When La$_{16}$Sb$_4$Se$_{11}$S (space group Fmm2) is calculated with GGA-PBEsol, the density of states N(E) averaged over approximately E$_F$ ± 0.4 eV is 0.570 states/eV per atom. We ran GGA-PBEsol on the (100) surface of CoPdNi2 (space group I-4m2) (8.9 Å film) and found that its average nearest-neighbor distance is 2.471 angstrom, its vertical distance between the film's topmost and bottommost nuclei is 7.323 angstrom and its minimum nearest-neighbour distance is 2.417 angstrom. When the (001) surface of NbWMo (space group C2/m) (9.0 Å film) is calculated with r²SCAN+SOC, the vacuum work function is 3.10 eV. When a neutral arsenic-site vacancy (V$_{As}$) (site 4 of 5) in Al$_7$P$_2$As$_5$ (space group Cm) (cell size N$_{atoms}$ = 42) is calculated with optPBE-vdW, the total spin moment m$_s$ of the cell is 0.999 Bohr magnetons and the maximum local spin moment is 0.055 Bohr magnetons. We ran GGA-PBEsol on the (0 0 1) face of Pd$_2$MgAs (space group Pnma) (14.0-Å-thick slab) and found that its density of states N(E) averaged over approximately E$_F$ ± 0.2 eV is 0.412 states/eV per atom. When Pt substituting for Nb in A15 Nb3Si (space group Pm-3n) (1 in 24) is calculated with rev-vdW-DF2, the density of states N(E) averaged over approximately E$_F$ ± 0.4 eV is 0.887 states/eV per atom. When the (10-10) surface of Zr3RhGa5 (space group P-62m) (22.9 Å film) is calculated with HISS, the vacuum work function is 3.64 eV. We ran GGA-PBEsol on BaMgZr2O6 (space group I-42m) and found that its cell volume per atom is 13.1 Å3/atom. When the (1 1 0) face of FeCrVSi (space group F-43m) (4.0-Å-thick slab) is calculated with r²SCAN (remark: doubtful), the density of states N(E) averaged over approximately E$_F$ ± 0.2 eV is 0.335 states/eV per atom, the spin polarization P close to the Fermi level is 35.98 % and the maximum local spin moment is 3.089 Bohr magnetons. When the (1 0 0) face of Ca$_2$Sr$_3$Ba$_4$ (space group C2/m) (9.0-Å-thick slab) is calculated with HSE, the vacuum work function is 2.26 eV. When a neutral oxygen interstitial (O$_{i}$) in VMo$_2$WS$_8$ (space group P-6m2) (pure-element reservoirs, 36-atom supercell) is calculated with GGA-PBEsol (remark: doubtful: it includes the strain energy of another functional's geometry), the E$_{form}$ is 1.04 eV. We ran HSE on the (1 0 0) face of CoTi (space group Pnma) (5.2-Å-thick slab) and found that its vacuum work function is 3.45 eV. We ran r²SCAN on the (1 0 1) face of RaFAt (space group P4/nmm) (8.3-Å-thick slab) and found that its surface energy per unit area is 0.35 J m-2. When an arsenic-for-tin substitution (As$_{Sn}$) in Sn$_2$Ta (space group P3$_2$12) (1/18 substitution) is calculated with r²SCAN, the cell parameter a is 5.355 angstrom, the c lattice constant is 7.383 angstrom, the mean dopant-site bond length (CN = 10) is 2.957 angstrom and the atomic volume change ΔΩ/Ω$_0$ is -0.932 %. We ran AM05 on InSb-IV (space group Cmcm) and found that its density of states N(E) averaged over approximately E$_F$ ± 0.4 eV is 0.349 states/eV per atom. We ran r²SCAN on a neutral magnesium-site vacancy (V$_{Mg}$) (site 4 of 5) in BiMg$_{15}$ (space group P-6m2) (cell size N$_{atoms}$ = 32) and found that its density of states N(E) averaged over approximately E$_F$ ± 0.4 eV is 0.409 states/eV per atom.